Computed values

- scandium trialuminide (Al₃Sc) [Pm3̄m], randomly distributed substitutional Ru on Al sites, 12.0 per 100 lattice sites, or 16% of the Al sites, atoms at rest, averaged over directions: PBEsol + Kubo-Greenwood electrical resistivity in the T → 0 limit 130 μΩ-cm, residual resistivity per unit defect concentration 11 μΩ cm per % of sites
- copper (Cu) [Fm3̄m], randomly distributed substitutional Sb on Cu sites, 2.9 per 100 lattice sites, atoms at rest, averaged over directions: r2SCAN + Kubo-Greenwood on PBEsol geometries electrical resistivity in the T → 0 limit 11.3 μΩ-cm, residual resistivity per unit defect concentration 3.9 μΩ cm per % of sites